compound	symmetry	case	theory	strain energy [meV per atom]	average in-plane stress (σ_xx + σ_yy)/2 (tensile > 0) [GPa]
MgAl2O4 spinel	Fd-3m	-2.4% (111) biaxial strain	rigid-ion Morse (force field)	14.48	-10.60
3C-SiC	F-43m	+3% biaxial strain in the (111) plane	LAK	32.69	16.08